Calculated properties

SrZnCdGeSi [C2] / AM05 (remark: doubtful: it includes the strain energy of another functional's geometry) / energy of mixing from SrZn2GeSi and SrCd2GeSi in the I4mm structure: 25.76 meV/atom
Sr2ZnCd3Ge2Si2 [C2, #5] / SOGGA (remark: doubtful: the cell and its end members may not have kept one structure) / energy of mixing from SrZn2GeSi and SrCd2GeSi in the I4mm structure: 11.48 meV/atom